{"formula": "Y2AgGa2", "sg": "P4/mbm", "xc": "r2SCAN", "electric field gradient V_zz at Y [×10²¹ V/m²]": -6.10, "electric field gradient asymmetry η at the yttrium nucleus": 0.42, "electric field gradient V_zz at Ag [×10²¹ V/m²]": 3.13, "electric field gradient asymmetry η at the silver nucleus": 0.00, "electric field gradient V_zz at Ga [×10²¹ V/m²]": -8.68, "electric field gradient asymmetry η at the gallium nucleus": 0.33}